According to DFT-PBE, Ge2Se3S [P1, triclinic] has an energy of mixing from GeSe2 and GeS2 in the Fdd2 structure of -0.087 meV/atom.

At the DFT-r2SCAN level, Ge2SeS3 [P1, triclinic] (remark: doubtful: it includes the strain energy of another functional's geometry) shows an energy of mixing from GeSe2 and GeS2 in the Fdd2 structure of 2.486 meV/atom.

According to DFT-PBE, Ge3SeS5 [C2, monoclinic] has an energy of mixing from GeSe2 and GeS2 in the Fdd2 structure of 1.246 meV/atom.